We ran DFT-HSE06 on the (001) surface plane of Fe-Pd-Cu compound FePd<sub>3</sub>Cu (space group Cmcm, #63) (5.8 Å slab) (remark: doubtful: the cells may be in different spin or electronic states, so their differences needn't come from the stated change) and found that its work function is 4.64 eV.
When the (11-20) surface plane of As1 Ga2 In2 P3 (space group P3m1, #156) (10.1 Å slab) is calculated with HISS, the calculated smallest direct gap is 2.238 eV.